compound & space group & method & maximum dynamically screened moment of a d shell in the paramagnetic state [Bohr magnetons] & largest instantaneous d-shell magnetic moment [Bohr magnetons] & quasiparticle mass renormalization \\
\hline
CuNiCl₆ & R3̄, rhombohedral & PBEsol+DMFT & 0.106 & 1.255 & 1.034 \\